{"formula": "BaSrBiF₂", "sg": "#107", "xc": "r2SCAN", "density of states within about 0.4 eV of the Fermi level [states/eV per atom]": 0.171}